Simulation summary

Crystal; Space group; System; Functional; Remark; Result
BN; F4̄3m, cubic; vacancy–carbon defect pair (V_{N}–C_{B}); HSE06; "C_B–v_N(-2) can rearrange into a lower defect; the host may rearrange around C_B–v_N(-2); C_B–v_N can rearrange into a lower defect"; "metastable (2−/−) level relative to the valence band maximum 4.81 eV; metastable (2−/−) level's depth below the conduction band minimum 0.98 eV"
α-quartz GeO2; P3121; interstitial H; PBE0; the host may rearrange around H_i(-1); metastable (−/0) level relative to the valence band maximum 4.82 eV
wurtzite GaN; P63mc; Sc on Ga's site next to interstitial F; HSE06; "Sc_Ga–F_i(+1) can rearrange into a lower defect; Sc_Ga–F_i can rearrange into a lower defect; the host may rearrange around Sc_Ga–F_i(+1)"; "metastable (0/+) level relative to the valence band maximum 0.67 eV; metastable (0/+) level's depth below the conduction band minimum 2.53 eV"
β-Ga₂O₃; C2/m, monoclinic; oxygen–sulfur defect pair (Oᵢ–S_{O}); r2SCAN; S_O–O_i(+2) has rearranged away from the named sites; metastable (+/2+) level relative to the valence band maximum 1.44 eV